Ru adatom on bcc Mo(211), one per surface cell, in-plane cell area 146 Å² by r2SCAN meta-GGA -> mean Mo-Ru bond length between added atoms and the substrate 2.76 Å
bcc Mo(100) under a thin melt-quenched Ru layer, film areal density 30×10¹⁴ cm⁻², averaged over 2 structural models, A = 159 Å² by r2SCAN meta-GGA (remark: a learned potential made the layer; the bare face reconstructs in this cell) -> mean Mo-Ru bond length between added atoms and the substrate 2.77 Å